Simulation summary

Q: What does DFT (r2SCAN) give for Li₂AgZrF₈ (I4̄, tetragonal)?
A: The Li–F nearest-neighbor distance is 1.86 Å, the Zr–F nearest-neighbor distance is 2.04 Å and the Ag–F nearest-neighbor distance is 2.20 Å.